La2Pt4AlSi3 [C222], Pb substituting for Si (4-fold site), 1 in 9 by r2SCAN+rVV10 -> electronic DOS in a window of about ±0.4 eV centered on the Fermi energy 0.483 states/eV per atom
Ag2Cu3Al8 [Cmmm] by DFT (LDA) -> electronic DOS in a window of about ±0.4 eV centered on the Fermi energy 0.271 states/eV per atom
rhombohedral Hf5Sc3N8 [R-3m] by BLYP -> electronic DOS in a window of about ±0.4 eV centered on the Fermi energy 0.263 states/eV per atom
Cu2BeGeSe3Te [Cm] by vdW-DF3-opt2 -> electronic DOS in a window of about ±0.4 eV centered on the Fermi energy 0.217 states/eV per atom